Computed values

| formula | symmetry | case | theory | formation energy [eV per atom] | experiment |
|---|---|---|---|---|---|
| orthorhombic W<sub>5</sub>Ta<sub>6</sub>Ti | Immm | - | r²SCAN+rVV10 | -0.08 | - |
| rhombohedral Hf<sub>7</sub>Sr<sub>2</sub>O<sub>16</sub> | R-3 | - | DFT (r2SCAN) | -3.77 | - |
| triclinic VPt<sub>4</sub>Cu<sub>4</sub>La<sub>16</sub>Ba<sub>7</sub>O<sub>40</sub> | P1 | - | hybrid DFT (HSE06) | -2.69 | - |
| hexagonal Bi<sub>3</sub>SiO<sub>7</sub> | P6<sub>3</sub> | - | DFT (r2SCAN) | -1.65 | - |
| rhombohedral Th<sub>4</sub>C<sub>3</sub> | R-3m | nonmagnetic calculation | r²SCAN+D4 | -0.39 | ThC0.75 (alloy, Fm-3m): formation enthalpy = -16.6 kcal/mol (298 K, oxygen bomb calorimetry) |
| orthorhombic Ga<sub>2</sub>GeO<sub>5</sub> | Pnnm | - | hybrid DFT (HSE06) | -1.87 | - |
| monoclinic MoZrO<sub>4</sub> | P2/c | - | DFT (r2SCAN) | -2.78 | - |
| rhombohedral Mo<sub>6</sub>TlSe<sub>8</sub> | R-3 | - | DFT (r2SCAN) | -0.60 | - |
| K3TiS3 | C2/m | - | DFT (r2SCAN) | -1.52 | - |
| CsGdZnTe3 | Cmcm | - | DFT (r2SCAN) | -1.31 | - |
| trigonal Al<sub>3</sub>SiCN<sub>3</sub> | P3m1 | - | DFT (r2SCAN) | -1.28 | - |
| YGa7N8 | Cm | - | DFT (r2SCAN) | -0.70 | - |
| orthorhombic Bi<sub>4</sub>O<sub>4</sub>S<sub>3</sub> | Amm2 | - | DFT (r2SCAN) | -0.92 | - |
| rhombohedral ZrY<sub>8</sub>N<sub>6</sub> | R-3 | - | r²SCAN+rVV10 | -1.58 | - |
| monoclinic InLi<sub>5</sub>Se<sub>4</sub> | P2<sub>1</sub>/m | - | r²SCAN+rVV10 | -1.23 | - |
| monoclinic potassium thiotellurite (K<sub>2</sub>TeS<sub>3</sub>) | P2<sub>1</sub>/c | - | DFT (r2SCAN) | -0.89 | - |
| tetragonal palladium(II) selenide (PdSe) | P4<sub>2</sub>/m | - | r²SCAN+rVV10 | -0.38 | - |
| monoclinic HfCu<sub>2</sub>Ba<sub>2</sub>S<sub>5</sub> | C2/m | - | hybrid DFT (HSE06) | -1.62 | - |
| tetragonal Rh<sub>2</sub>KB<sub>2</sub> | I4/mmm | - | DFT (r2SCAN) | -0.32 | - |
| hexagonal BaGe<sub>3</sub> | P6<sub>3</sub>/mmc | - | r²SCAN+rVV10 | -0.42 | - |
| hexagonal GaMn<sub>6</sub>Ge | P-6m2 | - | DFT (r2SCAN) | -0.13 | - |
| Ca2PtTiO6 | P21/c | - | DFT (r2SCAN) | -2.60 | - |
| hexagonal tungsten carbide | - | - | DFT (r2SCAN) | -0.18 | formation enthalpy = -9.67 kcal/mol, or -0.21 eV/atom (α, 298.15 K) |
| bcc lanthanum | - | nonmagnetic calculation | DFT (r2SCAN) | 0.12 | - |
| rhombohedral Re<sub>2</sub>NiSr<sub>4</sub>O<sub>12</sub> | R-3m | - | DFT (r2SCAN) | -2.46 | - |
| monoclinic Sn<sub>4</sub>Zr<sub>3</sub>Sb<sub>2</sub> | C2 | - | DFT (r2SCAN) | -0.49 | - |
| monoclinic AlMg<sub>8</sub> | C2/m | - | r²SCAN+rVV10 | 0.01 | - |
| tetragonal TiPrLiO<sub>4</sub> | P4/nmm | - | DFT (r2SCAN) | -3.29 | - |
| Ca3Si2As4 | P21/c | - | hybrid DFT (HSE06) | -0.92 | - |
| monoclinic Nb<sub>5</sub>TiC<sub>5</sub> | Cm | - | DFT (PBEsol) | -0.75 | - |
| monoclinic iron(II) titanate (FeTiO<sub>3</sub>) | Cc | - | r²SCAN+U | -2.57 | FeTiO3 (ilmenite, R-3): formation enthalpy = -1231.9 kJ/mol (298 K, internally consistent dataset, optimised value) |
| orthorhombic NiZr<sub>2</sub>Sc | Cmcm | - | DFT (r2SCAN) | -0.22 | - |